Q: What does r²SCAN on r²SCAN+rVV10 geometries give for a surface Ir atom (bonded to 9 Ir, and to O of the adsorbate; level with the adsorbate-free surface's top heavy atom) beside intact adsorbed WOCl4 on bare Ir(111) surface (adsorbate coverage of 0.98 per nm²) (remark: partly dissociated, with a bond stretched by over 18%; at best metastable, as a reacted form is lower)?
A: The ground-state partial charge on Ir from Bader analysis is 0.13 e and the Bader atomic charge q(Ir) in the core-hole final state, hole charge counted is -0.03 e.